Simulation summary

compound; symmetry; system; theory; band gap of the bands used, in HSE06 [eV]
LiRhSeS; P3m1; temperature: 300, bands: hse06, carriers: holes, doping: 19; r2SCAN's bands fitted to HSE06's (without spin-orbit coupling); 1.68